Computed values

(0 0 1)-oriented LiBaGe2 surface (Pnma); r2SCAN; surface energy σ 0.38 J/m2
(0 1 7)-oriented CuSi surface (Immm); r2SCAN (remark: perhaps lowered by a distortion); surface energy σ 0.97 J/m2
(1 0 0)-oriented Th5Pd2 surface (C2/c); r2SCAN; surface energy σ 1.25 J/m2
(4 0 -1)-oriented KTiPSe5 surface (C2/m); r²SCAN+rVV10; surface energy σ 0.24 J/m2